Calculated properties

rhombohedral Ca3V17O20 (space group No. 166) | r2SCAN+U | energy above competing phases 41 meV/atom
BiCu15CdZn8Ge7S32 (space group P1) | r2SCANh (remark: with spin-orbit coupling) | energy above competing phases 26 meV/atom
monoclinic BeAl2Si34C36 (space group No. 8) | r²SCAN | energy above competing phases 29 meV/atom
cubic K3Ca12Bi4Se3Br9 (space group No. 223) | r²SCAN | energy above competing phases 62 meV/atom
rhombohedral NaSn2As2 (space group No. 166) | r2SCAN+rVV10 | energy above competing phases -24 meV/atom | states at Fermi level 0.30 per eV per atom
NaAgBeSiS4 (space group I-4) | r²SCAN | energy above competing phases 38 meV/atom | cohesive energy 3.93 eV/atom
triclinic Dy5Mo(BO3)6 (space group No. 2) | r²SCAN | energy above competing phases 57 meV/atom
orthorhombic NiTi11O24 (space group No. 65) | r2SCAN+U | energy above competing phases 43 meV/atom
rhombohedral Na2Th8(CN2)5N8 (space group No. 166) | r²SCAN | energy above competing phases 5 meV/atom
monoclinic Pd2SbTe3 (space group No. 8) | r2SCAN+rVV10 | energy above competing phases 27 meV/atom | states at Fermi level 0.34 per eV per atom
tetragonal Gd2YMg2Si3O11N (space group No. 82) | r²SCAN | energy above competing phases 23 meV/atom
Sr2CuScO3Se (space group P4/nmm) | r²SCAN | energy above competing phases -2 meV/atom